Computed values

1. diplatinum silicide in I4/mmm, unsupported Ø 0.46 nm nanowire with [110] axial orientation, made, 6 atoms per unit cell, composition Pt4Si2, T = 300 K, transport along the wire axis: PBEsol + non-self-consistent spin-orbit coupling on rescaled r2SCAN geometries (remark: not checked against measurements; partly reconstructed from the ideal cut) ballistic quantum conductance at ΔEF = -0.2 eV 1.19 G₀, ballistic quantum conductance at ΔEF = -0.1 eV 1.91 G₀, ballistic quantum conductance at ΔEF = +0.1 eV 2.19 G₀, ballistic quantum conductance at ΔEF = +0.2 eV 2.93 G₀
2. palladium monosilicide in Pnma, unsupported Ø 0.99 nm nanowire with [010] axial orientation, made, 18 atoms per unit cell, composition Pd9Si9, T = 300 K, transport along the wire axis: DFT-r2SCAN (remark: not checked against measurements) ballistic quantum conductance at ΔEF = -0.2 eV 5.78 G₀, ballistic quantum conductance at ΔEF = -0.1 eV 5.18 G₀, ballistic quantum conductance at ΔEF = +0.1 eV 3.26 G₀, ballistic quantum conductance at ΔEF = +0.2 eV 4.90 G₀